0.25 ML O(hcp)/Ru(0001) in the (2×2) phase, MoO2Cl2 adsorbed on a full inhibitor layer of (dimethylamino)trimethylsilane (bound by SiMe3(NMe2) → SiC3H9* + C2H6N*; 1.1 per nm²), slab cell with a surface area of 1.76 nm² by rev-vdW-DF2//r2SCAN+rVV10 (remark: not checked against measurements; its electronic state is in doubt; the inhibitors move aside, over an unknown barrier) -> molecular adsorption energy (negative if bound) -1.27 eV
amorphous HfO2 with 6.7 OH/nm², HfCl4 adsorbed on a full inhibitor layer of CF3COOH (bound by CF3COOH + OH* → C2O2F3* + H2O; 4.2 per nm²), slab cell with a surface area of 1.19 nm² by rev-vdW-DF2//r2SCAN+rVV10 (remark: not checked against measurements; one patch of a glass that a learned potential made) -> molecular adsorption energy (negative if bound) -0.38 eV
disordered RuO2 layer on Ru(0001), with 3.8 OH per nm² (a model of ruthenium's native oxide), H2O adsorbed on a full inhibitor layer of butanethiol (bound by BuSH + OH* → C4H9S* + H2O; 3.8 per nm²), 1.57 nm² cell by r2SCAN+rVV10 (remark: this method missed its lab check on layers' densities and losses; its electronic state is in doubt; one patch of a glass that a learned potential made) -> molecular adsorption energy (negative if bound) -0.96 eV
amorphous SiO2 with 4.1 OH/nm², trimethylgallium adsorbed on a full inhibitor layer of (dimethylamino)trimethylsilane (bound by SiMe3(NMe2) + H* → SiC3H9* + C2H7N; 2.8 per nm²), less one molecule per cell,, slab cell with a surface area of 1.45 nm² by rev-vdW-DF2//r2SCAN+rVV10 (remark: not checked against measurements; one patch of a glass that a learned potential made; the slab has a lower form) -> molecular adsorption energy (negative if bound) -0.48 eV
bare TiC(100) slab, tricarbonyl(trimethylenemethane)ruthenium adsorbed on a full inhibitor layer of butanethiol (bound by BuSH → C4H9S* + H*; 2.5 per nm²), slab cell with a surface area of 1.21 nm² by r2SCAN+rVV10 (remark: not checked against measurements) -> molecular adsorption energy (negative if bound) -0.63 eV
clean Cu(111) surface, HfCl4 adsorbed on a full inhibitor layer of benzoic acid (bound by PhCOOH → C7H5O2* + ½ H2; 5.4 per nm²), less one molecule per cell,, slab cell with a surface area of 1.48 nm² by rev-vdW-DF2//r2SCAN+rVV10 (remark: not checked against measurements) -> molecular adsorption energy (negative if bound) -0.31 eV
bare TiN(100), Mo(CO)6 adsorbed on a full inhibitor layer of iodoethane (bound by EtI → C2H5* + I*; 1.7 per nm²), less one molecule per cell,, 1.78 nm² cell by optB88-vdW//r2SCAN+rVV10 (remark: not checked against measurements; its electronic state is in doubt) -> molecular adsorption energy (negative if bound) -1.26 eV
bare W(110), MoF6 adsorbed on a full inhibitor layer of butanal (bound by butanal → C4H7O* + ½ H2; 4.0 per nm²), less one molecule per cell,, 1.48 nm² cell by r2SCAN+rVV10 (remark: not checked against measurements) -> molecular adsorption energy (negative if bound) -3.48 eV